| compound | space group | case | method | calculated Eg [eV] |
|---|---|---|---|---|
| monoclinic Hf2Nb3Te4 | Cm | +2.4% shear strain between [001] and [010] | HISS | 0.00 |
| FrK2AgAu2Sb2 | C2/m | - | PBEsol | 0.67 |